{"compound": "gaseous ScH(iPr)2", "system": "name: hydridodiisopropylscandium", "method": "ωB97M-V//ωB97X-D3(BJ)", "C 2p AO contribution to the ionized MO (vertical ionization) [%]": 68, "H 1s AO contribution to the ionized MO (vertical ionization) [%]": 16, "Sc 3d AO contribution to the ionized MO (vertical ionization) [%]": 9, "rms radius of the orbital vacated by ionization without geometry relaxation [angstrom]": 2.2}